Computed values

ZnPdTi2 (space group I4/mmm), (1 0 0)-oriented surface, 7.7-Å-thick slab / r2SCAN / vacuum work function 3.9 eV
In5P4Sb, (010) slab, ≈11-Å-thick layer, film plane {110} in the underlying cubic frame / r2SCAN / electron affinity 4.1 eV
Sc4Y3N7 (space group R-3m), neutral Sc antisite on the Y site (site 2 of 2), 42 atoms per supercell / r2SCAN / average displacement of first-nearest-neighbor atoms away from the defect site -0.067 angstrom / displacement d_max of the most displaced host atom 0.068 angstrom
SnZn3Pd4La4 (space group Pm) / r2SCAN / mass density 8.075 g/cc / mean nearest-neighbour (NN) spacing 2.801 angstrom / a 7.223 angstrom / lattice constant b 4.564 angstrom / c lattice constant 8.085 angstrom / β (conventional cell) 90.48 °